Simulation summary

When pyrochlore indium germanate is calculated with hybrid DFT (HSE06), the calculated minimum direct band gap is 3.12 eV and the bandgap calculated with spin–orbit coupling (SOC) is 3.09 eV. Measurements on In2Ge2O7 (C2/m) find a band gap of 4.43 eV.

We ran a thermal average over PBEsol's bands (fitted to HSE06's, with spin-orbit coupling) on CdZn$_{3}$Se$_{4}$ (P$\bar{4}$3m) and found that its hole transport effective mass m*$_{σ}$ from HSE06 bands is 0.749 m0.

When CaAu2In (P63/mmc) (wavelength: 633, thickness: 10) is calculated with DFT (r2SCAN), the b* (yellowness/blueness) is 21, the C* is 21, the solar absorptance α$_{s}$ (flat surface) is 27 %, the visible light transmission (VLT) at 10 nm film thickness is 45 %, the width of the hyperbolic energy window is 0.00 eV and the difference in reflectivity between polarization directions at a wavelength of 633 nm is 24 points.

We ran r2SCAN with the coupling to phonons on Ti5CN4 (R-3m) and found that its electronic heat capacity coefficient calculated with r2SCAN, after any correction for spin-orbit interaction is 14.64 mJ/(mol K²).